With the study of a defect (r2SCAN+rVV10, against HSE06's band edges), we obtain for H_i in dicesium disulfide [Immm, No. 71] a defect formation energy at mid-gap under the most favorable growth conditions of 0.80 eV and a formation energy of interstitial H⁺ with the Fermi level at the valence band maximum of 0.76 eV.
With r2SCAN+rVV10, we obtain for a (221)-oriented Cu2PtGa surface [P4/mmm, No. 123] an E_vac − E_F of 4.82 eV.
Calculations on Ni6IrCu [Fm-3m] (double counting: fixed, kelvin: 600) with r2SCAN+DMFT at 600 K with a fixed double counting, paramagnetic yield a band gap of the paramagnetic state from DMFT of 0.0 eV.
Calculations on LaSc(BO3)2 [P21] with r2SCAN yield an ε_s of 17.0.
Calculations on a (20-21)-oriented BaScGa surface [P-62m, No. 189] with PBEsol yield a γ_surf of 0.66 J/m^2.
With r2SCAN+rVV10, we obtain for Ta10B10Sb [Cmmm] a volume of 11.8 Å³ per atom.
With r2SCAN, we obtain for a (0001)-oriented Cs2B3C15 surface [P63/mmc, No. 194] an E_vac − E_F of 1.27 eV.
With r2SCAN, we obtain for Ge6B7As6N7 [P-6, No. 174] a mass density of 3.84 g/cm3, a signed distance to the hull of all other phases (positive above) of 14 meV/atom and an atomisation energy per atom of 5.27 eV atom⁻¹.
With r2SCAN, we obtain for Mo4O7 [P-1, No. 2] a net spin moment of 0.00 μB/atom.
Calculations on zinc sulfate [P212121, No. 19] with HSE06 yield an n-type Fermi surface complexity factor N_v*K* from HSE06 of 1, a minimum eigenvalue of the electron effective mass tensor at the HSE06 level of 0.46 m₀, a maximum eigenvalue of the electron effective mass tensor at the HSE06 level of 0.51 m₀, a minimum same-k energy spacing from the lowest conduction band to the next near the conduction band minimum in HSE06 of 1.93 eV, an assured HSE06 conduction-band complexity factor of 1 and an assured DOS mass m_d* for electrons from HSE06 of 0.48 m₀.
Calculations on NdSc7Hf8N16 [R-3m, No. 166] with r2SCAN yield a volume of 11.8 Å³ per atom.
Measurements on Sc2Zr5O13 (R-3) find a density of 5420 kg/m³. Calculations on Sc2Zr5O13 [R3, No. 146] with HSE06 yield a calculated minimum direct energy gap of 5.64 eV, a mass density of 5.53 g/cm3 and a signed distance to the hull of all other phases (positive above) of 44 meV/atom.
With r2SCAN+rVV10, we obtain for a (001)-oriented Ba2CuS3 surface [Immm, No. 71] an E_vac − E_F of 3.09 eV.
Calculations on TlSnF3 [R3c] with DD-RSH-CAM with spin-orbit coupling yield a calculated energy band gap of 5.26 eV.
Calculations on Mg20Sb13 [P-1, No. 2] with r2SCAN+rVV10 yield a heat of formation of -0.38 eV atom⁻¹.
With r2SCAN+rVV10, we obtain for Ca4SnAs4 [P-421c] a volume of 27.5 Å³ per atom.